DFT results

We ran rev-vdW-DF2 on the decomposition of surface-bound SiBr₃ to surface-bound SiBr₂ and bromine adatom on Mo(110) (remark: the saddle is mainly another motion than the bond's breaking; further bonds break past the saddle) and found that its d(Br–Si) at the transition state for the bond being cleaved is 2.71 angstrom, its imaginary frequency of the transition state (magnitude, rigid slab) is 64 cm-1, its q_ads(TS), net Bader charge is -0.83 e and its ZPE correction to the forward barrier is -0.01 eV.
We ran rev-vdW-DF2 on cleavage of bromine from surface-bound SiBr₂I, with SiBrI and Br both staying adsorbed, on TaSi₂(10-12) terminated by silicon and found that its d(Br–Si) at the transition state for the bond being cleaved is 3.02 angstrom, its imaginary frequency of the transition state (magnitude, rigid slab) is 66 cm-1, its q_ads(TS), net Bader charge is -0.71 e and its ZPE correction to the forward barrier is -0.01 eV.
We ran rev-vdW-DF2 on cleavage of bromine from surface-bound SiBr₂I, with SiBrI and Br both staying adsorbed, on Mo₅Si₃(110) terminated by silicon (remark: the saddle has no imaginary mode on a rigid slab) and found that its d(Br–Si) at the transition state for the bond being cleaved is 2.42 angstrom, its q_ads(TS), net Bader charge is -0.38 e and its ZPE correction to the forward barrier is 0.01 eV.
We ran rev-vdW-DF2 on SiBrI₂* → SiI₂* + Br* on the Si-terminated C54-TiSi₂(111) surface and found that its d(Br–Si) at the transition state for the bond being cleaved is 3.00 angstrom, its imaginary frequency of the transition state (magnitude, rigid slab) is 37 cm-1, its q_ads(TS), net Bader charge is -0.71 e and its ZPE correction to the forward barrier is -0.01 eV.
When cleavage of bromine from surface-bound SiH₂Br₂, with SiH₂Br and Br both staying adsorbed, on NbSi₂(10-12) terminated by silicon is calculated with rev-vdW-DF2 (remark: it probably has a faster way to split), the d(Br–Si) at the transition state for the bond being cleaved is 2.72 angstrom, the imaginary frequency of the transition state (magnitude, rigid slab) is 90 cm-1, the q_ads(TS), net Bader charge is -0.83 e and the ZPE correction to the forward barrier is -0.01 eV.
We ran rev-vdW-DF2 on bond scission in SiBrI* yielding SiI* + Br* on Si-terminated TiSi(210) (axes chosen so that b < c < a) and found that its d(Br–Si) at the transition state for the bond being cleaved is 3.16 angstrom, its imaginary frequency of the transition state (magnitude, rigid slab) is 79 cm-1, its q_ads(TS), net Bader charge is -0.75 e and its ZPE correction to the forward barrier is -0.01 eV.
We ran rev-vdW-DF2 on Br atom transfer from adsorbed SiBr₂I to the Si-terminated (112) surface of tetragonal MoSi₂, leaving SiBrI* (remark: the saddle has no imaginary mode on a rigid slab) and found that its d(Br–Si) at the transition state for the bond being cleaved is 2.75 angstrom, its q_ads(TS), net Bader charge is -0.56 e and its ZPE correction to the forward barrier is -0.02 eV.